Calculated properties

Compound; Symmetry; Case; Functional; Remark; Result
S in place of one Ti atom in the top plane of the Ti(0001) surface; -; -; RPBE on rescaled rev-vdW-DF2 geometries; "the same calculation in rev-vdW-DF2 missed its lab check on pure metals; magnetic, but relaxed without spin"; "substitution energy (S taken from gaseous H2S minus H2, Ti returned to solid Ti) -2.22 eV; segregation energy (from the like site 4.5 Å deep, negative if this site is favored) -1.61 eV"
bare monoclinic HfO2(001); -; "C atom (bonded to 3 F and C; C-F 1.33 to 1.36 Å, C-C 1.51 Å) of intact adsorbed hexafluoroacetylacetone (enol), coverage 0.95 per nm²"; PBEsol ΔSCF on r²SCAN+rVV10 geometries; "not checked against measurements; the surface is metastable, as it has a lower form; at best metastable, as a reacted form is lower; a bond of the surface opens"; core-level C 1s binding-energy shift (relative to C bonded to 3 F and C in gaseous Hhfac, 1.32, 1.34, 1.35 and 1.54 Å from its heavy neighbours) -0.81 eV
ordered Mg0.5Zn0.5Se; P-4m2, No. 115; antimony replacing selenium (Sb_Se), ordered phase of the alloy; DD-RSH-CAM; "a further charge may be stable; this method missed its lab check"; "highest stable charge 3 e; lowest stable charge -1 e"
α-Al2O3; R-3c; N on O's site next to interstitial Cu, charge +1, spin 1/2, about C1 symmetry, nucleus: Al with 5 O at 1.87 to 1.98 Å and 1 N at 1.99 Å, 3.6 Å from the atom with the most spin; r²SCAN on HSE06 geometries; -; "quadrupole coupling eQVzz/h of ²⁷Al -4.41 MHz; net spin on the atom (in its Voronoi cell) 0.009 electrons"
CF2* → CF* + F* on Ir(100); -; -; r²SCAN+rVV10//rev-vdW-DF2; not checked against measurements; reaction energy (each species adsorbed separately) -0.78 eV
a-Ga-Zn-O (cation ratio Ga:Zn = 1:5); -; "Ga atom (bonded to 4 O; 3.08 Å from the defect) at an O vacancy (charge +2; the missing O was bonded to 1 Ga and 3 Zn; nearest metals Zn at 2.2 Å, Zn at 2.4 Å, Zn at 2.8 Å, Ga at 2.9 Å and Ga at 3.1 Å)"; r²SCAN; "not checked against measurements; a learned potential made the glass; includes a lasting rearrangement of the glass; without the cell's charged background, about 0.2 eV higher per unit of positive charge; with the core hole its sign may differ"; "initial-state Ga 1s binding-energy shift (relative to its element's mean in the defect-free film) 0.38 eV; initial-state Ga 1s binding-energy shift (relative to the same atom without the defect) 0.05 eV"
a-In-Ga-O (cation ratio In:Ga = 2:1); -; "Ga atom (with a share of the trapped electrons; neighbours O at 1.82, 1.95 and 2.02 Å; nearest metal Ga at 2.49 Å; 2.31 Å from the defect) at an O vacancy holding one H (charge -1; as H on metal; the missing O was bonded to 2 In and 2 Ga; nearest metals In at 1.9 Å, Ga at 2.1 Å, In at 2.2 Å, Ga at 2.3 Å and Ga at 3.4 Å)"; HSE06 on r²SCAN geometries; "such values missed their lab check; a learned potential made the glass; it may ionize in a larger cell; metals trap two of the electrons, and in HSE06 such forms are almost never as stable as charge +1; includes a lasting rearrangement of the glass; the sign means little, as η is near 1"; "quadrupole coupling C_Q of ⁷¹Ga 26.9 MHz; field-gradient asymmetry η 0.93"
reaction Ni(EtCp)2* → Ni(EtCp)* + (EtCp)* on Al/Ni-terminated NiAl(110) precovered with 11.0 H per nm²; -; surface cell area 1.64 nm²; harmonic transition-state theory on rev-vdW-DF2; "this method missed its lab check on clean surfaces' barriers; any barrier to entering the layer is left out; may be too fast, as any rise to the separated fragments isn't counted"; log10 of the reaction probability per collision from the gas (300 °C, if the layer doesn't block it) -4.6
bare Nb(110) surface; -; ordered monolayer of the thiol C10H5F17S (R-SH → RS* + ½ H2, R = 1H,1H,2H,2H-perfluorodecyl), packing density 3.72 molecules/nm², 2 per supercell; r²SCAN+rVV10 on rev-vdW-DF2 geometries; "this kind of calculation missed its lab check; such changes were mostly too negative"; change in work function on coating 0.02 eV
c-boron nitride; -; hydrogen in an interstitial position next to silicon replacing boron (H_i–Si_B), trigonal C_3v center, charge q = 0; HSE06 at r²SCAN's lattice; -; bond length Si-H (at the defect) 1.415 Å
freestanding Hf0.5Zr0.5O2 membrane with (101) faces and 7 cation layers, derived from the polar oIII polymorph (Pca2_1); -; polar axis: c, ordering: alternate Hf and Zr planes, adsorbates: none; r²SCAN+rVV10; "not checked against measurements; it may have no barrier to the lower form; only metastable"; vacuum level at the polarization's positive face minus that at its negative face -1.91 eV
baddeleyite (zirconium dioxide); -; iridium replacing zirconium (Ir_Zr), charge +1, spin 1, about C1 symmetry, nucleus: Ir with 6 O at 1.85 to 2.05 Å, part of the defect and with the most spin; PBEsol on HSE06 geometries; the ground state is unsure; net spin on the atom (in its Voronoi cell) 1.098 electrons
surface reaction HCOOH_ads → CHOH_ads + O_ads on Mo(110) with 1.7 × 10¹⁴ cm⁻² of preadsorbed (CH3)3CN; -; surface cell area 1.75 nm²; rev-vdW-DF2; not checked against measurements; reaction energy (each species adsorbed separately) -1.21 eV
amorphous In-Ga-Zn oxide (In:Ga:Zn = 3:1:2); -; "Zn atom (bonded to 4 O; 3.16 Å from the defect) at interstitial H (charge -1; as a hydroxyl; nearest metals Ga at 2.4 Å, Ga at 2.5 Å, In at 2.6 Å, In at 2.7 Å and Zn at 3.2 Å)"; LAK on r²SCAN geometries; "such values missed their lab check; a learned potential made the glass; it may ionize in a larger cell; metals trap two of the electrons, and in HSE06 such forms are almost never as stable as charge +1"; quadrupole coupling C_Q of ⁶⁷Zn -16.3 MHz
Ru_Ni at the (101) twin boundary of MnP-type NiSi; -; Γ = 1/1.01 atoms/nm²; RPBE; not checked against measurements; segregation energy from a substitutional site in bulk NiSi (negative if bound) (most stable site) 0.11 eV
single Mg-for-Ti substitution 1.0 Å deep in the Si-terminated C49-TiSi2(021) slab; -; a < c < b setting, Mg displaced off-site; BEEF-vdW on rescaled rev-vdW-DF2 geometries; "the same calculation in rev-vdW-DF2 missed its lab check on pure metals; the real surface would probably be partly covered by its own adatoms"; "substitution energy (Mg taken from solid Mg, Ti returned to solid Ti) 1.67 eV; segregation energy (from the like site 4.5 Å deep, negative if this site is favored) -1.25 eV"
an extra C atom in amorphous Ru80P20; -; mean over cells, no tunneling; RPBE + harmonic transition-state theory on rescaled r²SCAN geometries and vibrations; "not checked against measurements; for H in metallic glasses such barriers are mostly above the measured ones; a learned potential made the glass; may be off by several orders of magnitude"; "log10 of the diffusivity in m²/s (25 °C) -28.1; log10 of the diffusivity in m²/s (100 °C) -23.8; log10 of the diffusivity in m²/s (400 °C) -16.1"
elementary step CH3CH(CH2)O* → CH3CHCH2* + O* at the Si/Ti-terminated (0001) surface of Ti5Si3; -; -; RPBE//rev-vdW-DF2; "the program warned about an electronic state; no saddle, as the path falls straight to the products; the top lies below the separated reactants or products"; energy of the proposed path's top above the adsorbed reactant -0.09 eV
cubic yttria; -; hydrogen in an interstitial position next to germanium replacing yttrium (H_i–Ge_Y), charge +1, spin 1/2, on the Y site with 6 O at a mean 2.28 Å, about C1 symmetry, nucleus: O with 1 Ge at 1.81 Å and 3 Y at 2.33 to 2.53 Å, 1.81 Å from the atom with the most spin; HSE; this charge is never the stable one; "principal ¹⁷O hyperfine value (smallest in size) -19.9 MHz; principal ¹⁷O hyperfine value (middle in size) -20.1 MHz; principal ¹⁷O hyperfine value (largest in size) -53.3 MHz; core-polarization part of the isotropic ¹⁷O hyperfine coupling 8.43 MHz"
HF attack on a TaO(OH)2-OTaO(OH)2 cluster representing Ta2O5 with Ta–O bond rupture in aqueous medium; -; 3 extra explicit H2O, [etchant] = 1 M, incoming ligand coordinates to the metal first; ωB97M-V/SMD//B3LYP-D4; "this method missed its lab check; includes the metal's uptake of water; the metal may hold too few waters; forms with a further bridge, which can be much lower, were left out"; "Gibbs energy of the reactant complex relative to the separated reactants (25 °C) -72.7 kJ/mol; Gibbs energy of the first transition state relative to the separated reactants (Ta-F forms, 25 °C) -52.8 kJ/mol; Gibbs energy of the second transition state relative to the separated reactants (H transfer, 25 °C) -58.0 kJ/mol; Gibbs energy of the third transition state relative to the separated reactants (Ta-O breaks and H transfer, 25 °C) -69.5 kJ/mol"
α-quartz silica; -; copper in an interstitial position next to aluminum replacing silicon (Cu_i–Al_Si), charge +1, C1 symmetry, local vibrational mode: the 2nd highest of 2, mostly of atoms other than the defect's Al, in a phonon gap; r²SCAN; "its lab check passed, but had no case like this; may lie within the host's longitudinal optical band"; harmonic wavenumber 904 cm-1
amorphous mixed oxide of indium, gallium and zinc in the atomic proportions 1:4:1; -; "In atom (bonded to 6 O; 3.42 Å from the defect) at interstitial H (charge -1; as H on metal; nearest metals Ga at 1.6 Å, Ga at 1.6 Å, Ga at 2.5 Å, Ga at 3.1 Å and Ga at 3.3 Å)"; HSE06 on r²SCAN geometries; "such values missed their lab check, which had only other elements; a learned potential made the glass; usually not the lowest form at this charge; includes a lasting rearrangement of the glass"; quadrupole coupling C_Q of ¹¹⁵In 246 MHz
Rh(hfac)(CO)2* → Rh(hfac)(CO)* + CO* on Rh(211) with 5.6 O atoms nm⁻² preadsorbed; -; 1.78 nm² cell, hfac: hexafluoroacetylacetonate; RPBE//rev-vdW-DF2; it binds differently on the clean surface; energy of the transition state less that on the clean surface, both relative to the gas 1.38 eV
layered hexagonal phase of ZnS with a magnesium cation fraction of 16.7%, constrained to stay flat; -; cell and ions relaxed to zero stress, single Zn40Mg8S48 SQS cell; HSE06 on r²SCAN+rVV10 geometries; not checked against measurements; "highest filled level relative to the wurtzite phase's (aligned at the anions) 0.23 eV; lowest empty level relative to the wurtzite phase's (aligned at the anions) -0.71 eV"
A-type lanthana; -; silicon replacing lanthanum next to nitrogen replacing oxygen (Si_La–N_O), lowest-energy configuration for each charge state; HSE; not checked against measurements; "lowest principal value of the elastic dipole (positive if it expands the crystal) (charge 0) -8.9 eV; middle principal value of the elastic dipole (positive if it expands the crystal) (charge 0) -8.0 eV; highest principal value of the elastic dipole (positive if it expands the crystal) (charge 0) 3.5 eV"
shorted FeCAP made of (001)-oriented Pca21 Hf0.5Zr0.5O2 and (111)-oriented, titanium-terminated TiN electrodes; -; 8 cation planes thick, ordered alloy, rock-salt TiN strained to fit the film, abrupt single-domain model, polarization counted from cubic fluorite, polarized from bottom to top, with one O moved from the film's outermost layer into the electrode at the top interface, one per 79 Å², neutral cell; LDA on r²SCAN+rVV10 geometries; "the same calculation in r2SCAN+rVV10 missed its lab check; an electrode reconstructed; the defect may be spread over several sites; the film became distorted at an interface"; energy to move that O into the electrode 0.30 eV
vapor-phase conversion of AlCl3 and GeH3 into AlCl2 and GeH3Cl by an abstraction mechanism; -; -; CCSD(T)//ωB97X-D3(BJ); -; reaction enthalpy at 298 K 77.4 kJ/mol
bare Al(111); -; ordered monolayer of the thiol C12H10S (R-SH → RS* + ½ H2, R = biphenyl-4-yl), 4.84 molecules per nm², 2 per cell; rev-vdW-DF2; "this kind of calculation missed its lab check; such tilts were far too large"; mean tilt of the tails from the surface normal 21.5 degrees
hydroxyl-terminated β-Ga2O3(010), 5.8 terminal OH and 5.8 bridging OH per nm²; -; "reaction O-GaCl2* + H2O → O-GaCl(OH)* + HCl (co-reactant's ligand exchange; following O-H* + GaCl3 → O-GaCl2* + HCl; the grafted Ga is bonded to one O and two OH of the surface), 1.37 nm² surface cell"; rev-vdW-DF2//r²SCAN+rVV10; not checked against measurements; "adsorption energy before reaction (negative if bound) -0.75 eV; reaction energy (from the separated reactants to the separated products) 0.22 eV; reaction energy (from the separated reactants to the adsorbed products, before desorption) -0.18 eV; desorption energy of the gaseous product 0.40 eV"
Au at an Ti site in a-TiB2; -; mean value over the sites sampled; RPBE on r²SCAN geometries; "not checked against measurements; a learned potential made the glass"; substitution energy (against bulk Au and bulk Ti) 3.05 eV
wurtzite aluminum nitride; P63mc, No. 186; zirconium replacing aluminum next to magnesium replacing aluminum (Zr_Al–Mg_Al), charge -1, spin 1/2, about Cs symmetry, nucleus: Mg with 4 N at 2.00 to 2.07 Å, part of the defect, 2.94 Å from the atom with the most spin; PBEsol on HSE06 geometries; the isotropic part lacks core polarization; "isotropic ²⁵Mg hyperfine coupling a -0.02 MHz; axial ²⁵Mg hyperfine coupling b (A∥ = a + 2b) 0.19 MHz"
HfSiO4; I41/amd; La on Hf's site next to P on Si's site, in its lowest form at each charge; HSE; "the supercell may bias an open shell's anisotropy; not checked against measurements"; "change in formation energy at a hydrostatic volume change of -1.5% (charge +1, Fermi level at the valence band top) 323 meV; change in formation energy at a hydrostatic volume change of +1.5% (charge +1, Fermi level at the valence band top) -320 meV; change in formation energy at -2% biaxial strain in the (001) plane (charge +1, Fermi level at the valence band top) 628 meV; change in formation energy at +2% biaxial strain in the (001) plane (charge +1, Fermi level at the valence band top) -617 meV; change in formation energy at -1% strain under uniaxial stress along [100] in the most favourable orientation (charge +1, Fermi level at the valence band top) 127 meV; change in formation energy at +1% strain under uniaxial stress along [100] in the most favourable orientation (charge +1, Fermi level at the valence band top) -167 meV"